[r²SCAN] C4 Co4 Cu1 in P-3m1, trigonal (remark: the magnetic order is undecided): largest atomic moment = 0.75 μB, magnetisation = 0.00 T, size of the spin polarisation at Fermi level = 0.00 %, lead of parallel spins over the best other order = -1 meV per magnetic atom
[r²SCAN] Mo1 N4 Ti4 in I4/m, tetragonal: bulk modulus = 274 GPa
[rev-vdW-DF2] Pd1 S3 Si1 in Pmma, orthorhombic: net moment = 0.00 μB/atom
[r²SCAN] Y5B in Pmc21 (remark: the magnetic order is undecided): largest atomic moment = 0.41 μB, magnetisation = 0.21 T, size of the spin polarisation at Fermi level = 1 %, lead of parallel spins over the best other order = 0.0 meV per magnetic atom
[r²SCAN] (001)-oriented Al1 Ir2 Mn2 surface in I4/mmm, tetragonal: work function = 3.08 eV
[r²SCAN+rVV10] N4 P2 S1 Si1 in P-1, triclinic: energy of formation = -0.64 eV/atom
[r²SCAN+rVV10] As8 Ga6 Hg1 Si1 in F-43m, cubic: energy of formation = -0.28 eV/atom
[r²SCAN+rVV10] Bi2 Ga1 Ge1 in P-3m1, trigonal: volume = 30.1 Å³/atom
[HSE06+D3] Ag2ZnCoS3 in Cc: calculated least direct gap = 2.19 eV, density = 5.38 g/cm³
[r²SCAN] B3 Fe5 Mn1 in Cmcm, orthorhombic: net moment = 1.57 μB/atom
[PBEsol] (111)-oriented Ga1 Ni6 Pt1 surface in P4/mmm, tetragonal: surface energy = 2.15 J/m2
[r²SCAN] Na3 Os2 Sb5 in Pc, monoclinic, no spin: calculated least direct gap = 0.38 eV
[r²SCAN] potassium cyanide in P1, triclinic: shear modulus = 9 GPa, Young's modulus = 25 GPa
[r²SCAN+rVV10] (105)-oriented Cr2 Mn2 Mo1 surface in I4/mmm, tetragonal: work function = 4.70 eV
[r²SCAN] (001)-oriented Co3 Ga1 Mn2 surface in Cmmm, orthorhombic: surface energy = 2.04 J/m2
[r²SCAN+DMFT at 600 K with a fixed double counting, paramagnetic] Co5 La4 Ru1 in C2/m, monoclinic, double counting: fixed, bands: r2scan, kelvin: 600: paramagnet's gap by DMFT = 0.0 eV, paramagnet's largest lasting local moment along one axis by DMFT = 0.54 μB, largest instantaneous local moment along one axis by DMFT = 1.51 μB
[r²SCAN] Ag1 Bi2 Cs4 Na1 in C2/m, monoclinic: energy of formation = -0.47 eV/atom
[r²SCAN] (140)-oriented Al1 Cr1 Mn2 Nb3 Si2 surface in Amm2, orthorhombic: surface energy = 2.17 J/m2
[r²SCAN+U] Li3Fe2SbO6 in Cm: shear modulus = 52 GPa, Young's modulus = 134 GPa
[r²SCAN+rVV10] Al1 In1 Li2 Te4 in I-4, tetragonal: bulk modulus = 30 GPa
[r²SCAN] cubic SrRuO3 in Pm-3m: density = 6.44 g/cm³, energy above competing phases = 26 meV/atom, cohesive energy = 5.35 eV/atom, states at Fermi level = 0.23 per eV per atom; vs observed: SrRuO3 (orthorhombic, Pnma): density = 6.484 g/cm³
[r²SCAN] Li1 Mn5 Te6 in P-31m, trigonal: largest atomic moment = 4.37 μB, magnetisation = 0.18 T, size of the spin polarisation at Fermi level = 52 %, lead of parallel spins over the best other order = -57 meV per magnetic atom
[r²SCAN+U] FeO in P42/mmc: density = 4.90 g/cm³; vs observed: FeO (Fm-3m): density = 5.721 g/cm³
[PBEsol] Ni2Ti3N3 in I4/mmm: energy of formation = -1.36 eV/atom
[r²SCAN+rVV10] As1 Cu2 F1 in Cmcm, orthorhombic: density = 6.37 g/cm³, energy above competing phases = 287 meV/atom, cohesive energy = 3.53 eV/atom, states at Fermi level = 0.28 per eV per atom
[r²SCAN+U] Co1 Na1 O4 Ta1 in Pbcn, orthorhombic: volume = 11.9 Å³/atom
[r²SCAN] Ag2 Hf1 O5 Si1 in P2_1/c, monoclinic: density = 7.05 g/cm³, energy above competing phases = 97 meV/atom, cohesive energy = 5.69 eV/atom
[r²SCAN+U] Mo1 O4 V2 in Cc, monoclinic: shear modulus = 93 GPa, Young's modulus = 240 GPa
[r²SCAN+U] Fe2 Mn1 Ni3 O8 in Imma, orthorhombic: density = 5.45 g/cm³, energy above competing phases = 13 meV/atom
[r²SCAN] YScO2(O2) in Cm: density = 4.67 g/cm³, energy above competing phases = 76 meV/atom, cohesive energy = 6.40 eV/atom
[r²SCAN] YRuVO6 in Pna21: energy of formation = -2.47 eV/atom
[r²SCAN+rVV10] In5Se6 in C2/m: volume = 25.1 Å³/atom